FePd12Cu3 (P4/mmm, tetragonal) by r²SCAN => number of electrons in occupied 3d states per Fe atom 6.3, mean energy of the filled iron 3d states measured from the Fermi level -4.07 eV, number of electrons in occupied 4d states per Pd atom 9.3, mean energy of the filled palladium 4d states measured from the Fermi level -2.74 eV, number of electrons in occupied 3d states per Cu atom 9.8, mean energy of the filled copper 3d states measured from the Fermi level -2.08 eV
Th2N2Te (I4/mmm, tetragonal) by r²SCAN => electron DOS effective mass 0.81 mₑ, effective conduction band density of states (300 K) 1.8e+19 cm^-3, energy separation between the two lowest conduction bands 0.46 eV, hole effective mass mp* 0.51 mₑ, density of states effective mass of holes 1.6 mₑ, NV (300 K) 5.1e+19 cm^-3
K5U2O4F9 (C2/c, monoclinic) by r²SCAN => ratio of bulk modulus to shear modulus 2.28, longitudinal elastic wave velocity (vl) 3.62 km/s, shear-wave speed cs 1.91 km/s, average speed of sound 2.13 km/s, ΘD 247 K, lower limit of lattice thermal conductivity 0.63 W/m-K
Tl2SrP2O6 (C2/m, monoclinic) by r²SCAN => electron DOS effective mass 0.82 mₑ, effective conduction band density of states (300 K) 1.9e+19 cm^-3, energy separation between the two lowest conduction bands 0.59 eV, hole effective mass mp* 1.4 mₑ, density of states effective mass of holes 1.6 mₑ, NV (300 K) 5.1e+19 cm^-3